Simulation summary

At the PBE+D3(BJ) level, ordered AlAs0.4Sb0.6 (space group I-4m2, #119) (+1.5% biaxial strain in the (001) plane, other dimensions held) (remark: without LO-TO splitting) shows a highest-frequency Γ mode without LO–TO splitting of 349 cm⁻¹.